Computed values

gaseous MoCl(PMe3), name: chloro(trimethylphosphine)molybdenum by CCSD(T)//ωB97X-D3(BJ) (remark: not checked against measurements; spin-contaminated) -> VEA 0.40 eV
gas-phase reaction Rh(hfac)(chd) + NH3 → Rh(NH2)(chd) + Hhfac, chd: 1,3-cyclohexadiene, hfac: hexafluoroacetylacetonato by ωB97M(2)//PBE0-D3(BJ) (remark: not checked against measurements) -> heat of reaction at 298 K (ΔH, negative if exothermic) 169.5 kJ mol⁻¹